Compound & Space group & Case & Functional & Remark & Result \\
\hline
clean Ru(0001) & - & bis(ethylcyclopentadienyl)ruthenium adsorbed on a full inhibitor layer of pivalic acid (bound by tBuCOOH → C5H9O2* + ½ H2; 3.8 per nm²), 1.57 nm² cell & optB88-vdW//r2SCAN+rVV10 & not checked against measurements & energy of molecular adsorption, with negative values meaning bound -0.85 eV \\
amorphous In2O3 & - & O atom (bonded to 3 In; 2.81 Å from the defect) at interstitial H (charge -1; as H on metal; nearest metals In at 1.8 Å, In at 1.9 Å, In at 3.2 Å, In at 3.3 Å and In at 3.4 Å) & DFT (r2SCAN) & not checked against measurements; a learned potential made the glass; usually not the lowest form at this charge; includes a lasting rearrangement of the glass; without the cell's charged background, about 0.2 eV higher per unit of positive charge; with the core hole its sign may differ & O 1s binding energy shift in the initial-state approximation, relative to the O mean in the pristine film -0.53 eV; O 1s BE shift (initial state only, same atom, defective minus pristine) 0.01 eV \\
α-cristobalite SiO2(101) with 4.9 single silanols per nm² & - & C atom (in a molecule with no bond to the surface; bonded to N and 3 C; one of 2 alike) of intact adsorbed SiH2(NHtBu)2, coverage 0.61 per nm² & PBEsol ΔSCF on r2SCAN+rVV10 geometries & not checked against measurements & core-level C 1s binding-energy shift (relative to C bonded to N and 3 C in gaseous SiH2(NHtBu)2) 0.31 eV \\
SiH2(NHtBu)2 adsorbed on bare W(110) & - & coverage 0.67 per nm², intact & r2SCAN+rVV10 & this method missed its lab check & energy of adsorption, negative when adsorption is favorable -4.04 eV \\
Rh(CH2CHCHCH2)Cp adsorbed on Rh(211) & - & - & optB88-vdW//rev-vdW-DF2 & the same calculation in rev-vdW-DF2 missed its lab check & formation energy (against Rh(CH2CHCHCH2)Cp(g)) -3.79 eV; formation energy referenced to solid Rh and gas-phase CH$_{4}$ and H$_{2}$ 7.11 eV \\
amorphous Al2O3 with 7.2 OH per nm² & - & reaction Mo(cht)(CO)3 → Mo(cht)(CO)2* + CO (Mo(cht)(CO)3 = tricarbonyl(cycloheptatriene)molybdenum) at a full inhibitor layer of ethanol (bound by EtOH + OH* → C2H5O* + H2O; 5.4 per nm²), less one molecule per cell,, 1.11 nm² cell & optB88-vdW//r2SCAN+rVV10 & not checked against measurements; from a constrained structure, not a true saddle; one patch of a glass that a learned potential made; the slab has a lower form & energy of the transition state with respect to the separated reactants 2.21 eV; ΔE‡ (from the adsorbed state) 3.37 eV; change in transition-state energy on inhibition, inhibited minus uninhibited, most favourable site on each surface 2.06 eV \\
initially unpassivated nickel (110) surface with hydrogen adsorbed to an areal density of 8.8 atoms/nm² & - & 0.68 nm² cell & r2SCAN+rVV10 & its electronic state is in doubt; this method missed its lab check on level shifts & work function 4.48 eV; modification-induced work function change, ΔΦ 0.17 eV \\
Al$_{2}$Ca & #227 & off-center C on the Al site & r2SCAN + defect scattering theory & not checked against measurements & residual resistivity per atomic percent in the dilute limit 17.3 μΩ cm per at.% \\